Calculated properties

crystal  space group  system  theory  remark  result
low-density a-InGaZnO4 model with ρ = 4.75 g·cm⁻³  -  H atom (of a hydroxyl; nearest O at 0.966 and 2.65 Å; its O has Ga at 1.89 Å (which has 4 O), Zn at 2.02 Å (4 O)) at an O vacancy holding two H (charge +2; as one H on metal and a hydroxyl; the missing O was bonded to 2 In and 1 Zn; nearest metals In at 2.0 Å, Zn at 2.5 Å, Zn at 2.8 Å, Zn at 3.7 Å and Ga at 4.0 Å)  HSE06 on r2SCAN geometries  such values missed their lab check, which had only other elements; a learned potential made the glass; includes a lasting rearrangement of the glass  ²H QCC (C_Q) 0.300 MHz; quadrupolar asymmetry 0.05
methylated a-SiO2 slab modeling SiOCH, bearing 2.8 Si-CH3 groups and 1.4 OH groups per nm²  -  reaction O-H* + Al(iBu)3 → O-Al(iBu)2* + isobutane (Al(iBu)3 = triisobutylaluminium), at a gas pressure of 10 Pa, in a 1.45 nm² simulation cell  transition-state theory on r2SCAN+rVV10  this method missed its lab check on sticking probabilities; one patch of a glass that a learned potential made; the slab may have a lower form  log10 of the rate constant of the reverse reaction in s⁻¹ at 250 °C -3.8; log10 of the probability of reaction per gas-surface collision at 250 °C 0.0
aqueous conversion of [TaO(OH)3(H2O)2] (distorted octahedral, singlet) to [Ta(OH)5(H2O)] (octahedral, singlet)  -  reaction balanced with liquid water  r2SCAN-D4/SMD//B3LYP-D4 with no outer waters  not checked against measurements  standard Gibbs free energy change at 25 °C -7.1 kJ/mol
Ca-doped polar orthorhombic Hf0.5Zr0.5O2 (Pca2₁) with Ca on 3.12% of cation sites and charge-compensating vacancies on 1.56% of O sites  -  film constrained in plane to the (001) net of the polar phase, biaxially strained by -1%, own lowest-energy orientation, alloy modeled by one Zr16Hf15CaO63 SQS  HSE06 on r2SCAN+rVV10 geometries  not checked against measurements  relative energy (polar Pca2_1 film = 0) 0.0 meV per formula unit
fluorine substituting for oxygen in amorphous indium gallium zinc oxide (In:Ga:Zn = 2:1:3)  -  O site with Ga–O = 1.89 Å and In–O = 2.09, 2.19 Å before defect formation, EF = E_CBM, chemical potentials from ½F2 and ½O2  HSE06 (relaxed in HSE06)  a learned potential made the glass; not checked against measurements; one site in one model; may include the glass's own relaxation; includes a lasting rearrangement of the glass  ΔEf (charge +1) -1.85 eV
m-HfO2  -  lanthanum-on-hafnium substitution paired with an oxygen-site vacancy, charge +2, spin 1/2, on the O site with 3 Hf at a mean 2.08 Å, about C1 symmetry, nucleus: Hf with 6 O at 1.98 to 2.13 Å, 2.13 Å from the atom with the most spin  PBEsol on HSE06 geometries  the isotropic part lacks core polarization  ¹⁷⁷Hf isotropic hyperfine parameter a_iso -16.9 MHz; ¹⁷⁷Hf anisotropic hyperfine parameter b (A∥ = a + 2b) 0.01 MHz
bixbyite In2O3  Ia-3  N_{i} migration, path: the lowest for long-range travel, charge +3  HSE06  a rival form or path lies close; not checked against measurements  minimum eigenvalue of ΔPij = Pij(saddle) − ⟨Pij(ground state)⟩, averaged over orientations, P being the elastic dipole tensor (positive for expansion) -8.3 eV; second-largest eigenvalue of the migration dipole tensor P_sad − ⟨Pgs⟩, ground state averaged over its orientations, positive sign for dilation -5.6 eV; largest principal value of the saddle-point elastic dipole tensor relative to the orientationally averaged ground-state dipole tensor (positive for lattice expansion) 3.7 eV
Lu2Ni12P7  P-6  after r2SCAN structural relaxation  LAK + Boltzmann transport with a constant mean free path  the same calculation in r2SCAN missed its lab check; a component's sign depends on the scattering that is assumed; so anisotropic that a polycrystal's value can lie far from the mean  295 K ordinary Hall coeff. (low field, B along a, − for electrons, + for holes) 0.142 ×10⁻¹⁰ m³/C; 295 K low-field ordinary Hall coefficient (B along c, electrons negative, holes positive) 12.7 ×10⁻¹⁰ m³/C; orientation-averaged normal Hall coefficient at 295 K (low field, negative for n-type conduction) 4.34 ×10⁻¹⁰ m³/C
gaseous La(iPrCp)  -  name: (isopropylcyclopentadienyl)lanthanum  r2SCAN-D4//ωB97X-D3(BJ)  not checked against measurements; a ground state's spin is unsure  first adiabatic ionization energy (cation relaxes to a rearranged structure) 4.61 eV; electron affinity at the fixed neutral geometry 0.58 eV; adiabatic electron affinity EA_ad 0.62 eV
amorphous In-Ga-Zn oxide (In:Ga:Zn = 1:4:1)  -  O atom (bonded to 1 In and 2 Ga; 2.62 Å from the defect) at interstitial H (charge +1; as a hydroxyl; nearest metals Ga at 2.4 Å, Ga at 2.5 Å, Ga at 2.6 Å, Ga at 2.6 Å and In at 2.7 Å)  r²SCAN  not checked against measurements; a learned potential made the glass; without the cell's charged background, about 0.2 eV higher per unit of positive charge; with the core hole its sign may differ  ΔEB(O 1s, initial state) with respect to the pristine-film O average -0.64 eV; initial-state O 1s core-level binding energy shift relative to the same atom in the defect-free structure 0.15 eV
HfO2 (amorphous) on WS2 (monolayer)  -  Hf atom (bonded to 7 O at 2.03 to 2.30 Å; 2.3 Å into the amorphous HfO2 from the interface) in a stack  PBEsol ΔSCF on HSE06+D3(BJ) geometries  atoms' shifts narrowly missed their lab check; one small model of the interface; the frozen core made Hf's shifts 21% too large in test molecules  Hf 4f binding energy shift relative to the average inside the amorphous HfO2 0.07 eV; initial-state contribution to the Hf 4f core-level shift relative to the mean line inside the amorphous HfO2 0.12 eV; final-state contribution to the Hf 4f core-level shift relative to the mean line inside the amorphous HfO2 -0.05 eV
AuGa2  Fm-3m  after r2SCAN structural relaxation  r2SCAN + SOC  -  areal ballistic conductance for transport normal to the (001) plane 0.650 ×10¹⁵ S/m²; areal ballistic conductance for transport normal to the (110) plane 0.661 ×10¹⁵ S/m²; areal ballistic conductance for transport normal to the (111) plane 0.689 ×10¹⁵ S/m²
AlN  -  beryllium-on-aluminum substitution paired with an aluminum-site vacancy, M_tot = 0 μ_B at q = 0, M_tot = 1 μ_B at q = -1  r²SCAN  the spin is unsure; may be a broken-symmetry spin state; such values missed their lab check  relaxation energy in charge state 0, from the equilibrium geometry of charge state -1 0.46 eV; Huang–Rhys factor for lattice relaxation after the charge-state change -1 → 0, evaluated in charge state 0 7.0; ħΩ (charge 0, 0/-1 configuration coordinate) 50 meV; relaxation energy in charge state -1, from the equilibrium geometry of charge state 0 0.45 eV; Huang–Rhys factor for lattice relaxation after the charge-state change 0 → -1, evaluated in charge state -1 6.9; ħΩ (charge -1, 0/-1 configuration coordinate) 50 meV
β-Si3N4(0001) with 6.0 NH2 and 6.0 NH per nm²  -  etch step (*N)2SiF2 + Cl2(g) → (*N)SiClF2 + *NCl (Cl2 breaking the Si-N back bond; once the site has reacted with 1 HF; the site also has a dative bond to *NH2), 1.50 nm² cell  RPBE//r2SCAN+rVV10  r2SCAN+rVV10 missed its lab check on barriers; a higher saddle may lie on the way; a lower path may exist  energy barrier from the adsorbed state 1.68 eV; apparent activation barrier relative to the separated reactants 1.75 eV; reverse barrier from an intermediate 0.70 eV; maximum energy climb along the reaction path, from any state to a later one 2.02 eV
an O vacancy in amorphous Ga-Zn oxide (Ga:Zn = 1:2)  -  Fermi level at the conduction band minimum, against ½O2  HSE06 (relaxed in HSE06)  a learned potential made the glass; not checked against measurements  formation energy spread (1σ) over sites at charge +2 0.54 eV; formation energy spread (1σ) over sites at charge 0 0.32 eV
fully OH-covered 4H-SiC(0001) with one OH on each top Si site  -  reaction O-H* + MoOCl4 → O-MoOCl3* + HCl, at a gas pressure of 10 Pa, in a 0.98 nm² simulation cell  transition-state theory on r2SCAN+rVV10  this method missed its lab check on sticking probabilities; a higher saddle may lie on the way; on the hexagonally stacked one of this polytype's two terraces  log10 of the rate constant of the reverse reaction in s⁻¹ at 250 °C 9.8; log10 of the probability of reaction per gas-surface collision at 250 °C -10.9
gaseous V(O)Me3  -  name: trimethyloxovanadium  ωB97X-D3(BJ)  -  V–O distance 1.551 Å; V(center)–C(ligand) distance 2.002 Å; angle subtended at V by two C atoms 111 degrees; C–V–O angle 108 degrees
the reaction CH2CCCHCHCH* + O* → CH2CCCHCHC* + OH* on Rh(211)  -  -  rev-vdW-DF2  -  TS C···H distance (bond cleavage) 1.37 Å; H-O bond length in the transition state (forming bond) 1.22 Å; TS imaginary mode frequency with a frozen slab (absolute value) 1413 cm⁻¹; Bader charge on the adsorbate in the transition state (net) -1.22 e; zero-point energy contribution to the forward activation barrier -0.10 eV
ferroelectric LiNbO3  R3c  interstitial C  HSE06  a lower state may be missing; the host's gap is unsure; this method missed its lab check  (+3/+2) defect level above the top of the valence band 3.94 eV; (+3/+2) defect level below the bottom of the conduction band 1.29 eV; (+2/0) defect level above the top of the valence band 4.04 eV; (+2/0) defect level below the bottom of the conduction band 1.19 eV
a-InGaZnO (In:Ga:Zn = 4:1:1)  -  In atom (bonded to 6 O; 3.62 Å from the defect) at an O vacancy holding two H (charge 0; as two H on metals; the missing O was bonded to 2 In, 1 Ga and 1 Zn; nearest metals Ga at 2.0 Å, In at 2.4 Å, Zn at 2.4 Å, In at 2.5 Å and In at 3.2 Å)  r²SCAN  not checked against measurements; a learned potential made the glass; with the core hole its sign may differ  ΔEB(In 1s, initial state) with respect to the pristine-film In average -0.17 eV; initial-state In 1s core-level binding energy shift relative to the same atom in the defect-free structure -0.05 eV
dimerized Si(100) (2×1) with a single F chemisorbed on every dimer atom  -  one impact of a neutral 25 eV Ar atom, incident along the normal, aimed at a point 0.1 Å from the highest Si atom, on a line that passes 0.59 Å from F 1.5 Å above the top and 0.10 Å from Si at the top, slab at 0 K  r²SCAN  not checked against measurements; one trajectory, not a mean  net energy change of the relaxed slab plus any departed species at rest, relative to the pristine slab and the free projectile 3.13 eV
Al(CH3)3 on a clean TiC(100) slab  -  0.82 intact molecules per nm²  r2SCAN+rVV10  this method missed its lab check; counts from the monomer, though the vapour can be largely dimers  adsorption energy E_ads (negative = exothermic) -1.92 eV
Al,Ti-codoped polar orthorhombic (Pca2_1) HfO2 with Al on 6.25% and Ti on 3.12% of the cation sites and compensating vacancies on 1.56% of the O sites  -  mechanically free, single Hf29Al2TiO63 SQS, monodomain, long axis as 1, polarization as 3, sign of P taken from the fluorite reference  r2SCAN+rVV10  -  clamped-ion term e33^(0) 0.55 C m⁻²; internal-strain contribution to the piezoelectric constant e33 -2.15 C m⁻²; clamped-ion component C33 of the elastic tensor 461 GPa
(001)-oriented SrRuO3/P4mm-BaTiO3/SrRuO3 heterostructure with RuO2-terminated electrodes under short-circuit boundary conditions  -  17 cation planes thick, ending in BaO, cubic perovskite SrRuO3 strained to fit the film, abrupt single-domain model, with La in place of all the outermost cations at its top interface, polarized away from the top interface, planes counted from the interface that the polarization points away from  r2SCAN+rVV10  not checked against measurements  Bader charge averaged over the cations in cation plane 7 1.56 e; Bader charge averaged over the cations in cation plane 8 2.29 e; Bader charge averaged over the cations in cation plane 9 1.56 e; Bader charge averaged over the cations in cation plane 10 2.29 e; Bader charge averaged over the cations in cation plane 11 1.56 e; Bader charge averaged over the cations in cation plane 12 2.29 e